Computed values

Crystal	Space group	Method	Result
ZrTiMn$_2$	P4/mmm, #123	DFT (r2SCAN)	mean Bader basin volume V$_{Bader}$ of Zr 17.2 Å³; mean Bader basin volume V$_{Bader}$ of Ti 11.9 Å³; mean Bader basin volume V$_{Bader}$ of Mn 19.2 Å³
Cs$_4$HCl$_2$F	P2/m, #10	r2SCAN+rVV10	mean Bader basin volume V$_{Bader}$ of Cs 39.0 Å³; mean Bader basin volume V$_{Bader}$ of H 19.5 Å³; mean Bader basin volume V$_{Bader}$ of Cl 38.1 Å³; mean Bader basin volume V$_{Bader}$ of F 19.4 Å³
NbMoGaC	P63mc	DFT (r2SCAN)	mean Bader basin volume V$_{Bader}$ of Nb 13.6 Å³; mean Bader basin volume V$_{Bader}$ of Mo 14.0 Å³; mean Bader basin volume V$_{Bader}$ of Ga 17.8 Å³; mean Bader basin volume V$_{Bader}$ of C 10.1 Å³
Mo$_3$Fe$_2$N	P4$_1$32, #213	DFT (r2SCAN)	mean Bader basin volume V$_{Bader}$ of Mo 13.9 Å³; mean Bader basin volume V$_{Bader}$ of Fe 12.4 Å³; mean Bader basin volume V$_{Bader}$ of N 8.5 Å³
Cs3Bi2ScS6	C2/m	r2SCAN+rVV10	mean Bader basin volume V$_{Bader}$ of Cs 34.9 Å³; mean Bader basin volume V$_{Bader}$ of Bi 22.3 Å³; mean Bader basin volume V$_{Bader}$ of Sc 10.7 Å³; mean Bader basin volume V$_{Bader}$ of S 30.5 Å³
Pt$_4$Cu$_7$	P$\bar{1}$, #2	DFT (r2SCAN)	mean Bader basin volume V$_{Bader}$ of Pt 17.0 Å³; mean Bader basin volume V$_{Bader}$ of Cu 10.8 Å³
InGa$_3$O$_6$	Cm, #8	DFT (r2SCAN)	mean Bader basin volume V$_{Bader}$ of In 11.5 Å³; mean Bader basin volume V$_{Bader}$ of Ga 8.3 Å³; mean Bader basin volume V$_{Bader}$ of O 13.4 Å³
Ti5Sn2	C2/m	DFT (r2SCAN)	mean Bader basin volume V$_{Bader}$ of Ti 14.6 Å³; mean Bader basin volume V$_{Bader}$ of Sn 27.3 Å³
Ru$_3$AlGe$_2$	P4/mmm, #123	DFT (r2SCAN)	mean Bader basin volume V$_{Bader}$ of Ru 17.2 Å³; mean Bader basin volume V$_{Bader}$ of Al 5.1 Å³; mean Bader basin volume V$_{Bader}$ of Ge 11.9 Å³
A15 Nb$_3$Rh	-	DFT (r2SCAN)	mean Bader basin volume V$_{Bader}$ of Nb 15.6 Å³; mean Bader basin volume V$_{Bader}$ of Rh 21.4 Å³
Sc8As4Se3	C2/m	DFT (r2SCAN)	mean Bader basin volume V$_{Bader}$ of Sc 13.4 Å³; mean Bader basin volume V$_{Bader}$ of As 30.8 Å³; mean Bader basin volume V$_{Bader}$ of Se 29.8 Å³
Na$_3$SeF	Pm$\bar{3}$m, #221	DFT (r2SCAN)	mean Bader basin volume V$_{Bader}$ of Na 9.1 Å³; mean Bader basin volume V$_{Bader}$ of Se 46.9 Å³; mean Bader basin volume V$_{Bader}$ of F 15.8 Å³
Sr2Ag4Zn3In	P-4m2	DFT (r2SCAN)	mean Bader basin volume V$_{Bader}$ of Sr 20.1 Å³; mean Bader basin volume V$_{Bader}$ of Ag 25.4 Å³; mean Bader basin volume V$_{Bader}$ of Zn 19.4 Å³; mean Bader basin volume V$_{Bader}$ of In 25.1 Å³
Rb2TcCl5F	I4mm	r2SCAN+rVV10	mean Bader basin volume V$_{Bader}$ of Rb 27.0 Å³; mean Bader basin volume V$_{Bader}$ of Tc 11.9 Å³; mean Bader basin volume V$_{Bader}$ of Cl 29.3 Å³; mean Bader basin volume V$_{Bader}$ of F 18.6 Å³
CrMoO$_4$F	P4/nmm, #129	r2SCAN+U	mean Bader basin volume V$_{Bader}$ of Cr 7.6 Å³; mean Bader basin volume V$_{Bader}$ of Mo 10.6 Å³; mean Bader basin volume V$_{Bader}$ of O 14.8 Å³; mean Bader basin volume V$_{Bader}$ of F 14.3 Å³
C$_7$H$_{10}$N$_2$O$_2$	P$\bar{1}$, #2	r2SCAN+rVV10	mean Bader basin volume V$_{Bader}$ of C 7.0 Å³; mean Bader basin volume V$_{Bader}$ of H 5.7 Å³; mean Bader basin volume V$_{Bader}$ of O 17.5 Å³; mean Bader basin volume V$_{Bader}$ of N 13.4 Å³